DFT results

| crystal | system | method | remark | Fermi contact term for ⁶⁹Ga [MHz] | Ga-69 dipolar hyperfine constant A_dip (A∥ = A_iso + 2A_dip) [MHz] |
|---|---|---|---|---|---|
| gallium mononitride | magnesium-indium pair (MgGa–InGa), charge 0, spin 1/2, about C1 symmetry, nucleus: Ga with 4 N at 1.91 to 1.96 Å, 1.91 Å from the atom with the most spin, the 2nd highest in isotropic coupling's size of 3 such | DD-PBE0 on HSE06 geometries | may not be the lowest state of this charge; the cell is far too small for this state; sensitive to the k-mesh; the isotropic part lacks core polarization | -33.1 | 1.03 |